NaInP2O7 (P2_1/c) by DFT (r2SCAN) => energy offset between the first and second valence bands 0.06 eV